Simulation summary

## GaAsS3Se (#1)
r2SCAN results
softest optical mode frequency at q = 0 (negative if unstable): 67.74 1/cm
direction-averaged optical dielectric constant: 5.766
direction-averaged n(0): 2.401

## MgZnGe2P4 (I-4)
PBEsol results
Debye temperature derived from elastic moduli: 395.9 K